Q: What does BEEF-vdW give for a two-dimensional structure of NbSe2Cl2 (space group P-1) (1-layer)?
A: The electron band mass is 1.35 m_e.

Task: estimate the HISS result for a sheet of YBr3 (space group R-3) (1 layer).
Answer: electron band mass 1.11 m_e

Task: estimate the DFT-r2SCAN result for Cd5ZnSe3TeS2 (space group Pm).
Answer: electron band mass 0.11 m_e

Task: estimate the WC result for ordered Mg0.5Cd0.5Se (space group P-4m2).
Answer: electron band mass 0.13 m_e